{"compound": "HfTi₂VO₈", "space_group": "No. 6", "system": "Vac(O)⁰ (site 8 of 8), 24-atom simulation cell", "method": "GGA-PBEsol", "net spin moment of the cell [μB]": 2, "largest spin moment on one atom [μB]": 0.676}
{"compound": "ReAg2Cl6", "space_group": "R-3", "system": "neutral Re vacancy, 36-atom cell", "method": "GGA-PBE", "net spin moment of the cell [μB]": 5, "largest spin moment on one atom [μB]": 1.401}
{"compound": "ferroelectric lithium tantalate", "space_group": "No. 161", "system": "W(Ta), sublattice concentration 1/8", "method": "DFT-LDA", "remark": "doubtful", "net spin moment of the cell [μB]": 0.333, "largest spin moment on one atom [μB]": 0.167}
{"compound": "Li₂NaAgS₂", "space_group": "No. 115", "system": "Zn(Li) (site 2 of 2), sublattice concentration 1/8", "method": "GGA-PBE", "remark": "doubtful", "net spin moment of the cell [μB]": 0.074, "largest spin moment on one atom [μB]": 0.016}
{"compound": "InGaAl₂N₄", "space_group": "No. 8", "system": "Mg(Al) (site 1 of 2), 25% Mg-doped", "method": "GGA-PBEsol", "remark": "doubtful: the moment doesn't fit the electron count, so bands are partly filled on this k-mesh", "net spin moment of the cell [μB]": 0.849, "largest spin moment on one atom [μB]": 0.119}
{"compound": "InGaO₂", "system": "Cd(In) in a sheet, 11.1% Cd-doped", "method": "GGA-PBEsol", "remark": "doubtful", "net spin moment of the cell [μB]": 0.500, "largest spin moment on one atom [μB]": 0.092}
{"compound": "Ge3Si3N8", "space_group": "Pm", "system": "Sb substituting for Ge (site 2 of 3), 1 in 6", "method": "LAK", "net spin moment of the cell [μB]": 1, "largest spin moment on one atom [μB]": 0.221}
{"compound": "KNaBr₂F₈", "space_group": "No. 97", "system": "Brᵢ⁰, 24-atom simulation cell", "method": "GGA-PBE", "net spin moment of the cell [μB]": 1, "largest spin moment on one atom [μB]": 0.338}